[r2SCAN+rVV10] CaO2H2 (0001)/PbSe (100) junction: work of separation = 0.376 J/m², shortest distance across = 2.45 Å, interface dipole = -1.06 eV
[r2SCAN+rVV10 with HSE06 band edges] Ta2O5 (100)/YScO3 (110): valence offset (film less substrate) = -0.849 eV, conduction offset (film less substrate) = -2.47 eV